- FePtPd (space group P3m1, No. 156): PBEsol (remark: not the ground state) net magnetization 1.22 Bohr magnetons per atom
- iron monoantimonide (space group Cmcm, No. 63): PBE net magnetization 0.00 Bohr magnetons per atom